Computed values

Calculations on the gas-phase dissociative ionization e⁻ + Ni(NMe2)2 → Ni(NMe2)⁺ + NMe2 + 2 e⁻ with r²SCAN-D4//ωB97X-D3(BJ) (remark: not checked against measurements; a ground state's spin is unsure) yield a thermodynamic energy threshold E$_{thr}$ at 0 K of 9.80 eV.
Calculations on the gas-phase dissociative ionization e⁻ + InMe(dmae) → In(dmae) + CH3⁺ + 2 e⁻ (dmae: 2-dimethylaminoethoxo) with B2GP-PLYP-D3(BJ)//ωB97X-D3(BJ) (remark: not checked against measurements) yield a thermodynamic energy threshold E$_{thr}$ at 0 K of 10.43 eV.
With r²SCAN-D4//ωB97X-D3(BJ), we obtain for the F⁻ + CHFCl⁺ ion-pair channel of gas-phase CHF$_{2}$Cl under electron impact (remark: not checked against measurements) a thermodynamic energy threshold E$_{thr}$ at 0 K of 10.14 eV.
With PBE0-D3(BJ)//ωB97X-D3(BJ), we obtain for electron-impact cracking of CF$_{3}$CF$_{2}$CH$_{3}$ gas to C$_{2}$F$_{5}$⁺ + CH$_{3}$ + 2e⁻ (parent molecule: 1,1,1,2,2-pentafluoropropane) a thermodynamic energy threshold E$_{thr}$ at 0 K of 13.36 eV.
Calculations on dissociative electron attachment to gas-phase RuF3(OH) producing RuF3⁻ and OH with B2GP-PLYP-D3(BJ)//ωB97X-D3(BJ) (remark: not checked against measurements; a ground state's spin is unsure) yield a thermodynamic energy threshold E$_{thr}$ at 0 K of -0.27 eV.
With B2GP-PLYP-D3(BJ)//ωB97X-D3(BJ), we obtain for the gas-phase dissociative ionization e⁻ + B(OEt)3 → B(OEt)2⁺ + OEt + 2 e⁻ (remark: not checked against measurements; a structure keeps a stray imaginary mode) a thermodynamic energy threshold E$_{thr}$ at 0 K of 11.37 eV.
Calculations on the gas-phase dissociative ionization e⁻ + TiH(NHMe)3 → Ti(NHMe)3⁺ + H + 2 e⁻ with PBE0-D3(BJ)//ωB97X-D3(BJ) (remark: not checked against measurements) yield a thermodynamic energy threshold E$_{thr}$ at 0 K of 8.41 eV.
Calculations on the gas-phase dissociative electron attachment e⁻ + SiMe2(tBu) → SiMe2⁻ + tBu with PBE0-D3(BJ)//ωB97X-D3(BJ) (remark: not checked against measurements) yield a thermodynamic energy threshold E$_{thr}$ at 0 K of 1.78 eV.
Calculations on the gas-phase dissociative electron attachment e⁻ + Ti(NHMe)(OMe)3 → Ti(OMe)3⁻ + NHMe with r²SCAN-D4//ωB97X-D3(BJ) (remark: not checked against measurements) yield a thermodynamic energy threshold E$_{thr}$ at 0 K of 3.26 eV.
Calculations on the gas-phase dissociative electron attachment e⁻ + MoCp(allyl)(CO) → MoCp(allyl)⁻ + CO with PBE0-D3(BJ)//ωB97X-D3(BJ) (remark: not checked against measurements; a ground state's spin is unsure) yield a thermodynamic energy threshold E$_{thr}$ at 0 K of 1.31 eV.
Calculations on the gas-phase electron-impact dissociative ionization IrCl3(NH2) + e⁻ → NH2⁺ + IrCl3 + 2e⁻ with r²SCAN-D4//ωB97X-D3(BJ) (remark: not checked against measurements) yield a thermodynamic energy threshold E$_{thr}$ at 0 K of 13.76 eV.
Calculations on the gas-phase dissociative ionization e⁻ + Sn(OH)(OiPr) → Sn(OH)⁺ + OiPr + 2 e⁻ with PBE0-D3(BJ)//ωB97X-D3(BJ) (remark: not checked against measurements) yield a thermodynamic energy threshold E$_{thr}$ at 0 K of 10.19 eV.